Simulation summary

Calculations on an O atom (neighbours Zn at 2.03 Å (which has 5 O), Zn at 2.09 Å (4 O), In at 2.15 Å (5 O), In at 2.27 Å (5 O); 2.82 Å from the defect) at an O vacancy (charge +1; the missing O was bonded to 3 In and 1 Ga; nearest metals In at 2.1 Å, In at 2.3 Å, Ga at 2.3 Å, In at 2.5 Å and Ga at 3.4 Å) in amorphous InGaZnO4 with LAK on r2SCAN geometries (remark: a learned potential made the glass; it may ionize in a larger cell; this form is never the stable one in HSE06) yield a net s spin on the atom (in its PAW sphere) of 0.006 electrons and a net p spin on the atom (in its PAW sphere) of 0.037 electrons.